crystal, space group, case, theory, remark, result
ordered PtGe0.375Si0.625, Pm, "neutral germanium vacancy (V_Ge) (next to 1 Ge, 6 Pt and 1 Si), 32-atom simulation cell, with respect to the elemental phases", DFT (PBE), doubtful, formation energy 0.6 eV
B27-titanium monoboride, -, "tungsten incorporated on the titanium sublattice (W_Ti), 1/16 substitution", DFT (r2SCAN), -, density of states within about 0.4 eV of the Fermi energy 0.450 states/eV per atom
C2GeRe4SiY2, Amm2, -, MS2, -, density of states within about 0.4 eV of the Fermi energy 0.526 states/eV per atom
MoSSe3W, P3m1, "neutral sulfur on the tungsten site (S_W), 24-atom simulation cell, with respect to the elemental phases", PBE+D3(BJ), -, formation energy 5.2 eV
C4MoTaV2, C2/m, "(010) face, 4.5 Å thick layer", vdW-DF-cx, -, calculated E_gap 0.0 eV
Al2GaB3P6, Cm, -, DFT (LDA), doubtful, me* 0.34 m_0
ordered AlP0.125As0.875, Cm, -, MACE-MPA-0 (machine-learned potential), -, mean atomic volume 23 Å3/atom
TaW2Mo2N5, P3m1, "O substituting for N (next to 3 Mo and 3 W), 1 in 20", DFT (PBE), -, density of states within about 0.4 eV of the Fermi energy 0.459 states/eV per atom
Si2CGe, Pmn21, -, PBE+D3(BJ), -, formation energy per atom 0.3 eV atom⁻¹
S2Se2SiSn, Pm, "2D sheet, 1L", r²SCAN+D3(BJ), doubtful, electron affinity 5.5 eV
Cr2In, I4/mmm, "(100) surface, 9.0 Å film", r²SCAN+rVV10, -, density of states within about 0.2 eV of the Fermi energy 0.647 states/eV per atom
MoRe3S4Te4, R3m, "neutral interstitial rhenium (Re_i), 48-atom supercell", DFT (PBE), -, density of states within about 0.4 eV of the Fermi energy 0.211 states/eV per atom